Q: What does r2SCAN+SOC give for the (001) surface of Sc2Hf2N3 (C2/m) (10.8 Å film)?
A: The vacuum work function is 3.04 eV.

Q: What does DFT-r2SCAN give for the (10-10) surface of Mg4Rh2PtAu (R-3m) (6.4 Å film)?
A: The vacuum work function is 4.06 eV.